Calculations on a neutral O vacancy (site 2 of 2) in BaSrW2O8 [I-4m2] (36-atom cell, from the pure elements) with r²SCAN yield a formation energy of 5.29 eV.
With PET-MAD-S 1.6 (machine-learned potential), we obtain for Sn2PbGe2STe4 [P1] a bulk modulus of 23 GPa.
With PBEsol, we obtain for a (110)-oriented GaNiRuMg surface [F-43m] (4.2 Å thick film) a surface energy σ of 1.54 J/m^2.
With r²SCAN, we obtain for Sn$_{2}$Ag$_{2}$La [I4/mmm] a cell parameter a of 4.565 Å and a c lattice constant of 11.85 Å.